La2PdAuAg4 (P1), P1 order with 33% unlike pairs; SOGGA; density of states within about 0.4 eV of the Fermi level: 0.419 states/eV per atom
LaB6 (P4/mmm), on the lattice of PuB6; rVV10; density of states within about 0.4 eV of the Fermi level: 0.140 states/eV per atom